Simulation summary

With r2SCAN+rVV10, we obtain for the ligand transfer F* + TiBr4 → Br* + TiFBr3, which hands Br to a top Li atom (originally bonded to 5 F) on LiF surface with (100) orientation (surface area of 1.18 nm² per cell) (remark: the saddle covers only part of the step) a Bader charge of the reacting Li atom in the activated complex of 0.91 e, a Bader charge of the reacting F atom in the activated complex of -0.91 e, a Bader charge of the reacting Ti atom in the activated complex of 1.90 e and a Bader charge of the reacting Br atom in the activated complex of -0.48 e.